Computed values

HSE12s run on monoclinic intermetallic Ba₈AuIn₂(110) surface (C2/m), 11.2 Å thick film finished: work function = 2.39 eV
DFT (r2SCAN) run on orthorhombic intermetallic Zr₄Cu₆AlGa (Fmm2) finished: density of states within about 0.4 eV of the Fermi level = 0.606 states/eV per atom, energy of mixing from Zr2Cu3Ga and Zr2Cu3Al in the Fmmm structure = 0.952 meV/atom
rVV10 run on SnSb2Te4 (R-3m), Au substituting for Sn, 1 in 4 finished: substitution energy = 1.00 eV
HSE06+D3 run on rhombohedral zirconium titanium sulfide Zr₃TiS₈ (R3̄m), nanosheet, 2L finished: mean distance to the nearest neighbour = 2.484 Å, height between the outermost atoms = 9.025 Å, mean spacing of the layers = 6.102 Å
r2SCAN+rVV10 run on monoclinic platinum tantalum telluride PtTa₂Te₆ (C2/m) finished: bulk modulus = 33 GPa
DFT (r2SCAN) run on orthorhombic SSeV₂ (Pmc2₁) (remark: doubtful: two programs disagree under PBEsol) finished: extinction coefficient at 589 nm = 2.693
DFT (r2SCAN) run on K2FeRuO6 (R3m) (remark: doubtful: the cell and its end members may not have kept one structure) finished: energy of mixing from KRuO3 and KFeO3 in the R-3m structure = -64.80 meV/atom
PET-OMat-S+D3(BJ) (machine-learned potential) run on orthorhombic AlB₃CaO₇ (Cmme), cadmium-for-aluminum substitution (Cd_Al), 1/4 substitution finished: substitution energy = 6.98 eV